Calculations on the etch step (*Si)2(*SiF)CF + F(g) → (*Si)(*SiF)CF2 + *Si• (F• breaking the C-Si back bond, from the C side; C in place of the reacting Si atom) on dimer-reconstructed Si(100)-(2×1) surface with each dimer atom capped by one F (lateral cell area of 1.18 nm²) with rev-vdW-DF2//r2SCAN+rVV10 (remark: not checked against measurements) yield a product energy with respect to the separated reactants of -2.28 eV. With RPBE//rev-vdW-DF2, we obtain for the reaction HfCpN* → Hf(Cp)* + N* on Hf/N-terminated HfN(100) (remark: this method puts whole depositions too far uphill) a reaction energy at infinite separation of the adsorbed species of 2.14 eV. Calculations on the ligand transfer F* + B(OCH3)3 → OCH3* + BF(OCH3)2, which hands OCH3 to a top Hf atom (originally bonded to 5 F and 3 O) on F-covered monoclinic HfO2(-111), 18.3 F atoms/nm² (lateral cell area of 1.31 nm²) with rev-vdW-DF2//r2SCAN+rVV10 (remark: not checked against measurements; other bonds change too; the starting site has a lower form; the surface is metastable, as it has a lower form) yield an energy change from the separated reactants to the products as adsorbed, desorption not included of -0.19 eV. With optB88-vdW//rev-vdW-DF2, we obtain for the elementary step CH3CH2CH2CH* → CH3CH2CH2C* + H* on the Al/Cu-terminated η2-CuAl(001) surface, with cell axes ordered b < c < a (remark: not checked against measurements) a reaction energy at infinite separation of the adsorbed species of 0.54 eV. Calculations on the reaction (Cp)* → CHCHCHCHCH* on Al-terminated NiAl(100) with RPBE//rev-vdW-DF2 (remark: not checked against measurements) yield a reaction energy at infinite separation of the adsorbed species of 0.16 eV. Calculations on the reaction CH3OH* → CH3* + OH* on Mo(110) precovered with 1.1 PhMe per nm² (simulation cell of 1.75 nm² in the surface plane) with optB88-vdW//rev-vdW-DF2 (remark: not checked against measurements) yield a reaction energy at infinite separation of the adsorbed species of -1.90 eV. With r2SCAN+rVV10//rev-vdW-DF2, we obtain for the reaction Ru(acac)2* → Ru(acac)* + acac* on Al-terminated RuAl(100) precovered with 7.4 Al per nm² (1.61 nm² cell, acac: acetylacetonate) (remark: this method puts whole depositions too far uphill; the surface itself rearranges) a reaction energy at infinite separation of the adsorbed species of -0.99 eV. Calculations on the reaction O-AlCl2* + N2H4 → O-AlCl(NHNH2)* + HCl (co-reactant's ligand exchange; following O-H* + AlCl3 → O-AlCl2* + HCl; the grafted Al is bonded to one O and one OH of the surface) on α-cristobalite SiO2(101) with a single-silanol density of 4.9 nm⁻² (periodic cell with a 1.63 nm² cross section) with r2SCAN+rVV10 (remark: not checked against measurements) yield a reaction energy with reactants and products at infinite separation of 0.63 eV and an energy of reaction ΔEr at the most favourable site studied (reactants and products both separated) of 0.55 eV. With HSE06-D3(BJ)//r2SCAN+rVV10, we obtain for the reaction GaCl3(g) + NH2* → NH(GaCl2)* + HCl(g) (exchange with a surface group; the two bonds swap partners) at a surface Ga atom on otherwise clean GaN(10-10) surface (H on an adjacent N, 1.32 nm² surface cell) (remark: not checked against measurements; other bonds change too) an energy of the separated products relative to the separated reactants of -1.13 eV. With r2SCAN+rVV10//rev-vdW-DF2, we obtain for the reaction Al(C2H5)(Cp)* → Al(Cp)* + C2H5* on Al/Cu-terminated θ-CuAl2(101) (remark: this method puts whole depositions too far uphill) a reaction energy at infinite separation of the adsorbed species of -0.14 eV. Calculations on the reaction N2(g) → N2* (addition to dangling bonds; one N atom bonds to each site) at the two atoms of one dimer (bare Si and bare Si) on otherwise H-covered 3C-SiC(001)-2×1 (1.52 nm² cell) with r2SCAN+rVV10 (remark: not checked against measurements) yield an E_rxn (product vs. separated reactants) of 0.40 eV. Calculations on the reaction Ge-S + H2 → Ge-H + H-S of one molecule with one Ge-S bond in a-GeS2 (representative scissile bond of 2.26 Å, attacked Ge center 4-fold coordinated by S, departing S 2-fold by Ge with a bond angle of 82°) with r2SCAN+rVV10 (remark: this method missed its lab check on reaction energies; a learned potential made the glass) yield an energy change on reaction, starting from the free gas and the gas-free glass (negative when favoured) of 0.32 eV. With RPBE//rev-vdW-DF2, we obtain for CH3CH2CCHCCHCH* dissociation into CHCHCCHC* and C2H5* on the Co/Si-terminated CoSi2(110) surface (remark: not checked against measurements) a reaction energy at infinite separation of the adsorbed species of 0.63 eV. Calculations on the reaction Al(N(CH3)2)* → Al* + N(CH3)2* on Al/Rh-terminated RhAl(110) precovered with 15.8 Al per nm² (simulation cell of 1.01 nm² in the surface plane) with optB88-vdW//rev-vdW-DF2 (remark: this method puts whole depositions too far uphill; the surface itself rearranges) yield a reaction energy at infinite separation of the adsorbed species of 0.30 eV. Calculations on Al(C2H5)* → Al* + C2H5* on the Al-terminated Ni2Al3(10-11) surface with r2SCAN+rVV10//rev-vdW-DF2 (remark: this method puts whole depositions too far uphill) yield a reaction energy at infinite separation of the adsorbed species of -0.27 eV. Calculations on the reaction Ge-O + HCl → Ge-Cl + H-O of one molecule with one Ge-O bond in amorphous GeO2 (at one 1.74 Å bond picked as typical, with the attacked Ge bonded to 4 O, and the leaving O to 2 Ge at an angle of 127° to the bond) with rev-vdW-DF2 on r2SCAN+rVV10 geometries (remark: the same calculation in r2SCAN+rVV10 missed its lab check on reaction energies; a learned potential made the glass; the attacked bond doesn't fully break) yield an energy change on reaction, starting from the free gas and the gas-free glass (negative when favoured) of 0.33 eV. Calculations on the surface reaction CH3CH2OH* → CH3CH2O* + H* over Ru(0001) at a Me-amd coverage of 3.1 per nm² (1.59 nm² cell, Me-amd: N,N'-dimethylacetamidinate) with optB88-vdW//rev-vdW-DF2 (remark: not checked against measurements) yield a reaction energy at infinite separation of the adsorbed species of -0.25 eV. With RPBE//r2SCAN+rVV10, we obtain for the etch step (*Ge)GeH3 + *Ge-H → *Ge + *Ge + GeH4(g) (GeH4 leaving, with a neighbour's H; once the site has reacted with 2 H2) on Ge(111) surface with each topmost Ge atom bonded to one H atom (periodic slab with a lateral area of 1.25 nm²) (remark: r2SCAN+rVV10 missed its lab check on desorption; may include the relief of strain in an etched pit) a reaction energy to separated products of -0.10 eV and an energy required to desorb the volatile reaction product of -0.15 eV. With optB88-vdW//rev-vdW-DF2, we obtain for the reaction Al(C2H5)3* + ZrF4* → Al(C2H5)3F* + ZrF3* on Al-terminated D023-ZrAl3(110) (remark: this method puts whole depositions too far uphill) a reaction energy at infinite separation of the adsorbed species of 0.60 eV. Calculations on the reaction CH3* + H* → CH4(g) (recombinative desorption) at two bonded surface atoms (Ga-CH3 and N-H) on otherwise clean GaN(10-10) slab with a single Si atom in the nearest like top site that has no bond to the site (1.32 nm² slab cell) with HSE06-D3(BJ)//r2SCAN+rVV10 (remark: not checked against measurements) yield a reaction energy to the separated products of 1.76 eV, a reaction energy to the adsorbed products, before desorption of 1.45 eV and an E_des (product) of 0.31 eV. Calculations on the etch step (*N)SiF3 + HF(g) + H2O(g) → *NH + H2O(g) + SiF4(g) (HF breaking the last Si-N back bond, with H2O as the proton's relay; once the site has reacted with 2 HF) on amorphous Si3N4 with 4.3 NH2 and 4.3 NH per nm² (at the Si that starts bonded to F at 1.57, F at 1.58, F at 1.59 and N at 1.68 Å, whose 1.68 Å bond breaks, 1.16 nm² cell) with RPBE//r2SCAN+rVV10 (remark: not checked against measurements; its edge-sharing tetrahedra may be unusually reactive; one patch of a glass that a learned potential made; one site of one small amorphous model; the reference surface relaxed to a lower form; the surface is metastable, as it has a lower form) yield a ΔE_rxn with reactants and products at infinite separation of -1.40 eV. Calculations on the decomposition of Al(CH3)3* to Al(CH3)2* + CH3* on Cp-covered Al/Sc-terminated Al3Sc(111) at 3.0 Cp/nm² (simulation cell of 2.03 nm² in the surface plane) with rev-vdW-DF2 (remark: this method puts whole depositions too far uphill; the surface itself rearranges; may include a further rebuilding of the surface) yield a reaction energy at infinite separation of the adsorbed species of -0.43 eV. Calculations on the dissociation of adsorbed SiI3CH3 to adsorbed CH3 and SiI3 on Si-terminated HfSi(210) (lattice constants b < c < a) with rev-vdW-DF2 (remark: not checked against measurements; an adsorbate has partly split) yield a reaction energy at infinite separation of the adsorbed species of 0.14 eV. With optB88-vdW//rev-vdW-DF2, we obtain for the reaction MoH2(NH3)Cp2* → MoH(NH3)Cp2* + H* on Mo/N-terminated β-Mo2N(001) (remark: this method puts whole depositions too far uphill; an adsorbate's ring lies on the surface, and has nearly left its metal) a reaction energy at infinite separation of the adsorbed species of 0.17 eV. With HSE06-D3(BJ)//r2SCAN+rVV10, we obtain for the reaction Cl(g) + H* → HCl(g) (abstraction by a radical) at a surface Si atom on H-saturated 4H-SiC(11-20) (1.07 nm² slab cell) (remark: not checked against measurements; other bonds change too) an energy of the separated products relative to the separated reactants of -0.61 eV, an E_rxn with the gaseous product still adsorbed, relative to the separated reactants of -1.06 eV and an E_des (product) of 0.45 eV. With rev-vdW-DF2, we obtain for CH2CHCH2* → CH2CHCH* + H* on Pt(111) (remark: not checked against measurements) a reaction energy at infinite separation of the adsorbed species of 0.13 eV. Calculations on the reaction CO* → C* + O* on Ru/Si-terminated CsCl-type RuSi(110) precovered with 14.4 Si per nm² (0.97 nm² cell) with optB88-vdW//rev-vdW-DF2 (remark: not checked against measurements; an adsorbed state may be short-lived; the surface itself rearranges) yield a reaction energy at infinite separation of the adsorbed species of -2.27 eV. With rev-vdW-DF2, we obtain for N2H4* → 2 NH2* on acac-precovered Ir(111) (3.1 acac/nm²) (1.61 nm² cell, acac: acetylacetonate) (remark: not checked against measurements; the layer rearranges into a higher form than its reference, and a lower one may exist; the layer rearranges into a lower form than its reference; the layer has a lower arrangement that the search missed; the search may have missed a lower arrangement of the layer) a reaction energy at infinite separation of the adsorbed species of 0.24 eV. With RPBE//rev-vdW-DF2, we obtain for the surface reaction CH3CH2OH* → CH2CH2OH* + H* over Rh(111) at a Me-amd coverage of 2.5 per nm² (1.57 nm² cell, Me-amd: N,N'-dimethylacetamidinate) (remark: not checked against measurements) a reaction energy at infinite separation of the adsorbed species of 0.77 eV. Calculations on the etch step (*NH)2(*O)Si(OH) + HF(g) + HF(g) → (*NH)2(*O)SiF + HF(g) + H2O(g) (HF replacing OH, with a second HF as the proton's relay) on amorphous Si2N2O with 1.7 NH2, 3.4 OH and 3.4 NH per nm² (at the Si that starts bonded to O at 1.62, O at 1.66, N at 1.70 and N at 1.73 Å, whose 1.62 Å bond breaks, 1.18 nm² cell) with rev-vdW-DF2//r2SCAN+rVV10 (remark: not checked against measurements; its edge-sharing tetrahedra may be unusually reactive; one patch of a glass that a learned potential made; one site of one small amorphous model; the surface is metastable, as it has a lower form) yield a ΔE_rxn with reactants and products at infinite separation of -0.25 eV, an energy of reaction from infinitely separated reactants to surface-bound products prior to desorption of -1.01 eV and a total desorption energy of the two gaseous products of 0.76 eV. Calculations on the reaction NH3(g) → NH2* + H* (dissociative adsorption; NH2 goes to the In rest atom and H to the In adatom) at an adatom and the nearest rest atom (bare In and bare In) on clean InN(0001)-2×2 with In adatoms (1.30 nm² cell) with HSE06-D3(BJ)//r2SCAN+rVV10 (remark: not checked against measurements; its electronic state is in doubt; the path was followed in a higher electronic state) yield an E_rxn (product vs. separated reactants) of -1.49 eV. With r2SCAN+rVV10//rev-vdW-DF2, we obtain for the reaction SiH3Cl* → SiH2Cl* + H* on Si-terminated IrSi(011) (axes b < a < c) precovered with 2.5 CH2CHCH2 per nm² (simulation cell of 1.57 nm² in the surface plane) (remark: not checked against measurements) a reaction energy at infinite separation of the adsorbed species of -2.47 eV.